Computed values

PBE predicts that In2CTe (R-3m) has a density of states within about 0.2 eV of the Fermi level of 0.345 states/eV per atom and a mean Fermi velocity of 7.873 10⁵ m/s.